Simulation summary

Ti4GaC2S in P-6m2
functional: DFT (r2SCAN)
cell volume per atom: 13.1 Å³/atom

SrPt4Sb6 in C2/c
functional: DFT (r2SCAN)
ΔHf: -0.69 eV per atom

Y4Bi2SbSe in P2/m, #10
functional: r2SCAN+rVV10
cell volume per atom: 28.9 Å³/atom

Cu-Zn compound CuZn4 in Cm, #8
functional: DFT (r2SCAN)
ΔHf: -0.02 eV per atom